Calculations on a Cu-for-Ga substitution in wurtzite GaN (P63mc) (lowest-energy structure taken separately for each charge) with hybrid DFT (HSE06) (remark: a doubtful electronic state; it may have changed its form; not checked against measurements) yield a change in formation energy at -2% biaxial strain in the (001) plane (charge -1, Fermi level at the valence band top) of -39 meV. With hybrid DFT (HSE06), we obtain for a Si-for-Al substitution in rhombohedral perovskite LaAlO3 (lowest-energy structure taken separately for each charge) (remark: rough, as the host's stress is far from linear; it may have changed its form; not checked against measurements) a change in formation energy at -2% biaxial strain in the (001) plane (charge +1, Fermi level at the valence band top) of -143 meV. With hybrid DFT (HSE06), we obtain for the complex formed by H at an interstitial site and the O vacancy in α-Al2O3 (lowest-energy structure taken separately for each charge) (remark: it may have changed its form; not checked against measurements) a change in formation energy at -2% biaxial strain in the (001) plane (charge -3, Fermi level at the valence band top) of 544 meV. With DFT-PBEsol, we obtain for C on Si's site in fluorite-type CoSi2 (Fm-3m) (remark: it may have changed its form; not checked against measurements) a change in formation energy at -2% biaxial strain in the (001) plane of -197 meV. With hybrid DFT (HSE06), we obtain for the complex formed by an O-for-N substitution and a C-for-N substitution in wurtzite AlN (lowest-energy structure taken separately for each charge) (remark: it may have changed its form; not checked against measurements) a change in formation energy at -2% biaxial strain in the (001) plane (charge +1, Fermi level at the valence band top) of -21 meV. With hybrid DFT (HSE06), we obtain for Cu on Zn's site next to a vacancy of O in wurtzite ZnO (P63mc) (in its lowest form at each charge) (remark: it may have changed its form; not checked against measurements) a change in formation energy at -2% biaxial strain in the (001) plane (charge +1, Fermi level at the valence band top) of 173 meV. Calculations on the complex formed by a N-for-C substitution and a F-for-C substitution in 4H-SiC (P63mc) (lowest-energy structure taken separately for each charge) with hybrid DFT (HSE06) (remark: it may have changed its form; a charge isn't stable at this strain; not checked against measurements) yield a change in formation energy at -2% biaxial strain in the (001) plane (charge -1, Fermi level at the valence band top) of -265 meV. With hybrid DFT (HSE06), we obtain for the complex formed by H at an interstitial site and a N-for-O substitution in monoclinic ZrO2 (P21/c) (lowest-energy structure taken separately for each charge) (remark: the pair may not be bound; it may have changed its form; not checked against measurements) a change in formation energy at -2% biaxial strain in the (001) plane (charge -2, Fermi level at the valence band top) of 438 meV. With hybrid DFT (HSE06), we obtain for a Fe-for-La substitution in A-type La2O3 (lowest-energy structure taken separately for each charge) (remark: the supercell may bias an open shell's anisotropy; a charge isn't stable at this strain; not checked against measurements) a change in formation energy at -2% biaxial strain in the (001) plane (charge +1, Fermi level at the valence band top) of -284 meV. Calculations on the complex formed by H at an interstitial site and a B-for-Si substitution in β-Si3N4 (lowest-energy structure taken separately for each charge) with hybrid DFT (HSE06) (remark: it may have changed its form; not checked against measurements) yield a change in formation energy at -2% biaxial strain in the (001) plane (charge 0) of -156 meV and a change in formation energy at +2% biaxial strain in the (001) plane (charge 0) of -210 meV. Calculations on a Co-for-Mo substitution in tetragonal MoSi2 with DFT-PBEsol (remark: it may have changed its form; not checked against measurements) yield a change in formation energy at -2% biaxial strain in the (001) plane of -198 meV. With hybrid DFT (HSE06), we obtain for the complex formed by a F-for-O substitution and an Al-for-Hf substitution in ordered Hf0.5Zr0.5O2 (Pc) (ordered alloy, lowest-energy configuration for each charge state) (remark: the supercell may bias an open shell's anisotropy; a charge isn't stable at this strain; not checked against measurements) a change in formation energy at -2% biaxial strain in the (001) plane (charge -1, Fermi level at the valence band top) of -64 meV.